DFT results

compound; symmetry; system; method; only stable charge [e]
ordered AlSb0.75As0.25; P-43m; Ga substituting for Al (GaAl), alloy with ordered site occupancies; r2SCAN+rVV10 with HSE06 band edges; 0.00